Simulation summary

With r2SCAN, we obtain for Ag3Pd2Hf in P4/mmm a formation enthalpy of -0.34 eV atom⁻¹.

With linear response in r²SCAN, we obtain for CaC7 in Cmmm (spin-orbit: if heavy) a r2SCAN electron-phonon coupling constant λ including any spin-orbit correction of 1.04.

With r²SCAN+rVV10, we obtain for LiAlTe2 in I-42d a bulk modulus B of 32 GPa.

With r²SCAN+rVV10, we obtain for CuBaTeF in P4/nmm a net spin moment of 0.00 μ_B/atom.

Calculations on TiYO3F in C2/m with r2SCAN yield a shear modulus of elasticity of 43 GPa and a Young's modulus E of 111 GPa.

With r²SCAN+rVV10, we obtain for RuSb4 in P21/c a volume per atom of 25.0 Å³/atom.

With r²SCAN+rVV10, we obtain for TmCaNaS3 in C2/m a calculated density of 4.15 g/cc and a signed distance to the hull of all other phases (positive above) of 6 meV per atom.

With r²SCANh, we obtain for GaSiAs in P212121 a static k value of 19.4.

With r2SCAN, we obtain for Ti3MgN4 in Pm-3m a formation enthalpy of -1.74 eV atom⁻¹.

Calculations on NaBi in P4/mmm with r²SCAN+rVV10 yield a calculated density of 6.97 g/cc, a signed distance to the hull of all other phases (positive above) of -53 meV per atom, an energy of cohesion of 2.23 eV atom⁻¹ and a density of states at the Fermi level of 0.34 per eV per atom. Measurements on it find a density of 6.65 g/cm³ (X-ray).

Calculations on Sn2TiO4 in Pbam with r²SCAN+rVV10 yield a formation enthalpy of -2.26 eV atom⁻¹.

With r2SCAN, we obtain for the (301) surface of LaZn10Al in I41/amd a surface energy of 1.11 J m⁻².

With AMSET without the carriers' screening of phonons (r²SCAN's bands fitted to HSE06's, with spin-orbit coupling), we obtain for Mo3Zn2O8 in P63mc a relative contribution of polar optical phonons to electron scattering in the pure crystal at 900 K of 98 %, an AMSET n-type PF_best/PF_worst at 900 K and the optimal doping for the best axis of 7.5, an AMSET-calculated best-axis power factor (PF) at 900 K, maximized over electron concentration of 1.8 μW/(cm K²), a σ (AMSET, ne = 10¹⁹ cm⁻³, T = 900 K) of 0.00 S/cm and an electron mobility at n = 10¹⁹ cm⁻³ and 900 K (AMSET) of 0.0 cm² V⁻¹ s⁻¹.

Calculations on a (11-26)-oriented SnFe8 surface in R-3 with r2SCAN yield a work function φ of 4.08 eV.

With r²SCAN+rVV10, we obtain for WC-type ZrS in P-6m2 a calculated density of 5.76 g/cc, a signed distance to the hull of all other phases (positive above) of -209 meV per atom, an energy of cohesion of 6.43 eV atom⁻¹ and a density of states at the Fermi level of 0.07 per eV per atom.

Calculations on DyNbO4 in I41/a with r²SCAN, of the electrons alone, at long wavelengths yield an optical birefringence of 0.068 and a refractive index of 2.110.

With r2SCAN, we obtain for MnAg3 in Cmmm a calculated VBM–CBM gap of 0.00 eV.

Calculations on CHOF3 in Cmc21 with HSE06 yield a calculated direct band gap of 10.10 eV.

Calculations on a (311)-oriented HfFe2Ge surface in Fm-3m (spin polarization neglected) with r²SCAN+rVV10 yield a surface energy of 3.12 J m⁻².

With r2SCAN, we obtain for fluorite-type TmH2 a 555 nm reflectivity contrast between light polarizations of 0 points.

Calculations on ZnCuAgSiTe4 in I-4 (temperature: 900, bands: hse06, carriers: holes, doping: 19) with strained cells' stresses (r²SCAN+rVV10) yield an AMSET input longitudinal modulus of 85 GPa.

Calculations on Nb2SrO4 in Pbcm with r²SCANh (remark: without LO-TO splitting) yield a top zone-centre optical mode of 722 cm-1.

Calculations on NaSc2ZrO2N2 in P63/mmc with r²SCAN+rVV10 yield a volume per atom of 11.6 Å³/atom.

With r²SCAN+D4, we obtain for ZnSe2O5 in C2/c a calculated density of 4.79 g/cc and a signed distance to the hull of all other phases (positive above) of 7 meV per atom.